r²SCAN predicts that K3F2Br in Immm (+1.5% uniaxial strain along [100]) has a calculated smallest direct gap of 5.312 eV.
LDA predicts that Fr3CsPt2H4 in Amm2 has a calculated smallest direct gap of 1.315 eV.
CAM-B3LYP predicts that V2MoO8 in Cmm2 (+2% uniaxial strain along [001]) has a calculated smallest direct gap of 5.731 eV.
DD-PBE0 predicts that CsH2N in Cm has a calculated smallest direct gap of 4.963 eV.
HSEsol gives GaPSiSe in P3m1 (on the lattice of GaPSiS) a calculated smallest direct gap of 2.584 eV.
TPSSh gives Au2N2C2SO in Pm (+3% biaxial strain in the (001) plane) a calculated smallest direct gap of 3.121 eV.
HISS predicts that Hf2TiSSe5 in P3m1 has a calculated smallest direct gap of 1.230 eV.
HSE gives Ag2TlInI4 in P2/m a calculated smallest direct gap of 2.475 eV.